DFT results

We ran transition-state theory on r²SCAN+rVV10 on bis(cyclopentadienyl)dimethylhafnium adsorbed on a full inhibitor layer of aniline (bound by aniline → C6H6N* + ½ H2; 2.7 per nm²) on pristine W(110) (1.48 nm² cell, gas at 10 Pa) (remark: not checked against measurements; its electronic state is in doubt; with estimated vibrations) and found that its log10 of the fractional coverage of physisorbed or chemisorbed intact molecules in equilibrium with the gas at 250 °C, not counting reactions is -6.6.

When (cyclopentadienyl)tris(dimethylamido)hafnium adsorbed on a full inhibitor layer of 1,3-dimethylimidazol-2-ylidene (bound by IMe + H* → C5H9N2*; 0.8 per nm²) on a-HfO₂ with a surface OH coverage of 6.7 per nm² (1.19 nm² cell, gas at 10 Pa) is calculated with transition-state theory on r²SCAN+rVV10 (remark: not checked against measurements; it binds more strongly between the inhibitors; one patch of a glass that a learned potential made; with estimated vibrations), the log10 of the fractional coverage of physisorbed or chemisorbed intact molecules in equilibrium with the gas at 250 °C, not counting reactions is -6.4.

We ran transition-state theory on rev-vdW-DF2//r²SCAN+rVV10 on MoO2Cl2 adsorbed on a full inhibitor layer of 1,3-diisopropylimidazol-2-ylidene (bound by IiPr → C9H15N2* + ½ H2; 1.7 per nm²), less one molecule per cell, on bare TiN(100) (1.78 nm² cell, gas at 10 Pa) (remark: not checked against measurements; its electronic state is in doubt; with estimated vibrations) and found that its log10 of the fractional coverage of physisorbed or chemisorbed intact molecules in equilibrium with the gas at 400 °C, not counting reactions is 0.0.

When bis(1-dimethylamino-2-propoxo)nickel adsorbed on SiOCH model surface of methylated a-SiO₂ (2.8 Si-CH₃/nm², 1.4 OH/nm²) (1.45 nm² cell, gas at 10 Pa) is calculated with transition-state theory on r²SCAN+rVV10 (remark: not checked against measurements; one patch of a glass that a learned potential made; the slab may have a lower form), the log10 of the fractional coverage of physisorbed or chemisorbed intact molecules in equilibrium with the gas at 250 °C, not counting reactions is -2.9.

When triethylaluminium adsorbed on a full inhibitor layer of aniline (bound by aniline → C6H6N* + ½ H2; 5.4 per nm²), less one molecule per cell, on bare Cu(111) (1.48 nm² cell, gas at 10 Pa) is calculated with transition-state theory on rev-vdW-DF2//r²SCAN+rVV10 (remark: not checked against measurements; with estimated vibrations), the log10 of the fractional coverage of physisorbed or chemisorbed intact molecules in equilibrium with the gas at 250 °C, not counting reactions is -8.2.

We ran transition-state theory on r²SCAN+rVV10 on bis(cyclopentadienyl)dimethylhafnium adsorbed on a full inhibitor layer of bis(dimethylamino)dimethylsilane (bound by SiMe2(NMe2)2 → SiC6H17N2* + ½ H2; 1.9 per nm²) on pristine Ru(0001) (1.57 nm² cell, gas at 10 Pa) (remark: not checked against measurements; with estimated vibrations) and found that its log10 of the fractional coverage of physisorbed or chemisorbed intact molecules in equilibrium with the gas at 250 °C, not counting reactions is -8.2.